Simulation summary

Task: estimate the BEEF-vdW result for LiZrCu4 [F-43m].
Answer: density of electronic states g(E) within roughly 0.2 eV on either side of the Fermi level 0.594 states/eV per atom

Task: estimate the DFT-PBEsol result for Ta2Pd [Fmmm].
Answer: transverse elastic wave velocity in the polycrystal 2.062 km s⁻¹ and elastic-constant Debye temperature T$_D$ 271.9 K

Q: What does DFT (LDA) give for ScAlBi$_2$O$_6$ [No. 8]?
A: The cell volume per atom is 12.7 Å³/atom.

Q: What does r2SCAN+D4 give for AgInAt$_4$ [No. 82]?
A: The electron band mass is 0.27 m_e.

Task: estimate the GFN1-xTB (tight binding) result for Ga$_5$P$_4$Sb [No. 119].
Answer: shear modulus (VRH average) 33.05 GPa, Young's modulus (Voigt–Reuss–Hill average) 85.03 GPa, C$_{11}$ 118.0 GPa, C$_{12}$ 30.75 GPa, C$_{13}$ 50.32 GPa and C$_{33}$ 98.33 GPa

Task: estimate the DFT-HSE06 result for Zr$_6$Al$_2$P [No. 189].
Answer: cell volume per atom 20.3 Å³/atom

Q: What does DFT-r2SCAN give for Cd$_4$Cu [No. 139] (fixed Au$_4$Cu cell)?
A: The density of electronic states g(E) within roughly 0.2 eV on either side of the Fermi level is 0.289 states/eV per atom.

Task: estimate the DFT-PBEsol result for LaW$_2$Si$_2$C [No. 123].
Answer: ΔH$_f$ -0.46 eV per atom